Calculated properties

r2SCAN+rVV10 gives orthorhombic antipolar HfO2 (space group No. 61, Pbca) containing aluminum on 12.5% of its cation sites and charge-balancing oxygen vacancies on 3.12% of its O sites (lattice-matched to the polar phase's (111) plane under +2% biaxial strain, own minimum-energy orientation, cation disorder from a single Hf28Al4O62 SQS) (remark: not checked against measurements; the monoclinic phase is strongly distorted) an energy relative to the monoclinic film of 27.4 meV per formula unit.

r2SCAN+rVV10 gives orthorhombic antipolar ZrO2 (space group No. 61, Pbca) containing magnesium on 6.25% of its cation sites and charge-balancing oxygen vacancies on 3.12% of its O sites (lattice-matched to the polar phase's (111) plane under +2% biaxial strain, own minimum-energy orientation, cation disorder from a single Zr30Mg2O62 SQS) (remark: not checked against measurements) an energy relative to the monoclinic film of 8.8 meV per formula unit.

DFT-r2SCAN gives tetragonal (P42/nmc) ZrO2 with Ca on 6.25% of the cation sites and compensating vacancies on 3.12% of the O sites (clamped to the polar phase's (001) plane at -2% biaxial strain, in its own lowest orientation, one quasi-random Zr30Ca2O62 cell) (remark: the same calculation in r2SCAN+rVV10 missed its lab check; the monoclinic phase is strongly distorted) an energy relative to the monoclinic film of -15.9 meV per formula unit.

DFT-PBEsol gives orthorhombic antipolar Hf0.5Zr0.5O2 (space group No. 61, Pbca) containing lanthanum on 12.5% of its cation sites and charge-balancing oxygen vacancies on 3.12% of its O sites (lattice-matched to the polar phase's (001) plane under -2% biaxial strain, own minimum-energy orientation, cation disorder from a single Hf14Zr14La4O62 SQS) (remark: not checked against measurements) an energy relative to the monoclinic film of -30.0 meV per formula unit.

DFT-r2SCAN predicts that P42/nmc tetragonal ZrO2, La on 12.5% of cation sites, compensating O vacancies on 3.12% of O sites (lattice-matched to the polar phase's (001) plane under -2% biaxial strain, own minimum-energy orientation, cation disorder from a single Zr28La4O62 SQS) (remark: the same calculation in r2SCAN+rVV10 missed its lab check) has an energy relative to the monoclinic film of -50.3 meV per formula unit.